## GdAsO3 [P63/mmc]
HSE06 results
calculated smallest direct gap: 2.26 eV